Calculated properties

MgNZr6 [P-1, triclinic], neutral Mg-on-Zr antisite defect (MgZr) (12-fold site), 24-atom simulation cell; DFT (r2SCAN); average outward relaxation of the first-neighbor shell around the defect -0.052 Å; largest displacement of a host atom 0.208 Å
Sr2AuIn3 [Cm], neutral In vacancy (site 2 of 3), 24-atom cell; DFT (r2SCAN); average outward relaxation of the first-neighbor shell around the defect 0.046 Å; largest displacement of a host atom 0.231 Å
Pd2SrZr [P4/mmm, tetragonal], neutral Zr vacancy (VZr), 32-atom simulation cell; DFT (r2SCAN); average outward relaxation of the first-neighbor shell around the defect 0.177 Å; largest displacement of a host atom 0.496 Å
AsCa2MgP [Cmc21, orthorhombic], neutral P vacancy (VP), 30-atom simulation cell; DFT (r2SCAN); average outward relaxation of the first-neighbor shell around the defect 0.002 Å; largest displacement of a host atom 0.140 Å
Ge5Si2 [Cm, monoclinic], neutral Si vacancy (VSi) (site 1 of 4), 42-atom simulation cell; DFT (r2SCAN); average outward relaxation of the first-neighbor shell around the defect -0.220 Å; largest displacement of a host atom 0.350 Å
CrGe2F6 [P-1], neutral Cr vacancy, 36-atom cell; r2SCAN+rVV10; average outward relaxation of the first-neighbor shell around the defect 0.333 Å; largest displacement of a host atom 1.102 Å
Ga2Pd9Ta [P4/mmm, tetragonal], neutral Pd-on-Ga antisite defect (PdGa), 48-atom simulation cell; DFT (r2SCAN); average outward relaxation of the first-neighbor shell around the defect 0.032 Å; largest displacement of a host atom 0.053 Å
Mo5TaW2 [I4/mmm, tetragonal], neutral Mo-on-W antisite defect (MoW), 32-atom simulation cell; DFT (r2SCAN); average outward relaxation of the first-neighbor shell around the defect -0.002 Å; largest displacement of a host atom 0.002 Å
As3Ga6N2P [P1, triclinic], neutral Ga vacancy (VGa) (site 5 of 6), 24-atom simulation cell; DFT (r2SCAN) (remark: doubtful: the result may have an error that comes from the set-up or the analysis); average outward relaxation of the first-neighbor shell around the defect 0.365 Å
AuBaScSe3 [P21/m, monoclinic], neutral Ba vacancy (VBa), 24-atom simulation cell; DFT (r2SCAN); average outward relaxation of the first-neighbor shell around the defect 0.037 Å; largest displacement of a host atom 1.022 Å
double perovskite Ba2LuSbO6, neutral Sb-on-Lu antisite, 40-atom cell; DFT (r2SCAN); average outward relaxation of the first-neighbor shell around the defect 0.014 Å; largest displacement of a host atom 0.014 Å
Mn2FeB2 [P4/mbm], neutral Mn vacancy, 40-atom cell; DFT (r2SCAN); average outward relaxation of the first-neighbor shell around the defect 0.005 Å; largest displacement of a host atom 0.073 Å